Calculated properties

With CHGNet 0.3.0 (machine-learned potential), we obtain for the (001) surface of calcium vanadium nitride Ca₂VN₃ in C2/c (17.2 Å film) an E_surf of 0.56 J/m².

With optB88-vdW, we obtain for the (100) surface of indium aluminum arsenide In₂AlAs₃ in I-4m2 (4.2 Å film) (remark: doubtful: it includes the strain energy of another functional's geometry) an E_surf of 0.60 J/m².

With PET-MAD-S 1.6 (machine-learned potential), we obtain for a Zn₂STe(11-20) slab in R3m (8.1 Å film) an E_surf of 0.29 J/m².

Calculations on a PbFCl-type PrOCl(100) slab (4.0 Å film) with rSCAN (remark: doubtful: it includes the strain energy of another functional's geometry) yield an E_surf of 0.38 J/m².

Calculations on a CuPt-ordered GaInSb₂(11-20) slab (4.5 Å film) with DFT (PBEsol) yield an E_surf of 0.40 J/m².

With DFT (PBE), we obtain for the (10-10) surface of NiFe intermetallic in R-3m (3.6 Å film) an E_surf of 2.23 J/m².

With PET-OMat-S (machine-learned potential), we obtain for a CrB-type NiB(001) slab (7.5 Å film) an E_surf of 2.43 J/m².

With DFT (PBEsol), we obtain for a MnCdSSe(11-20) slab in R3m (5.7 Å film) (remark: not the ground state) an E_surf of 0.69 J/m².

Calculations on the (001) surface of Sc2AlN3 in Immm (18.5 Å film) with DFT-LDA (remark: doubtful: it includes the strain energy of another functional's geometry) yield an E_surf of 3.00 J/m².

Calculations on a rock-salt NbC(110) slab (12.6 Å film) with DFT (PBE) (remark: doubtful: it includes the strain energy of another functional's geometry) yield an E_surf of 3.09 J/m². Measurements on NbC (Fm-3m) find a mean surface energy of 2.35 J/m².

Calculations on the (010) surface of HfZrO4 in Pc (5.0 Å film) with DFT-LDA yield an E_surf of 1.98 J/m².

Calculations on the (100) surface of Ta₃Ga₂ intermetallic in P4/mbm (3.4 Å film) with DFT (PBE) (remark: doubtful: it includes the strain energy of another functional's geometry) yield an E_surf of 2.46 J/m².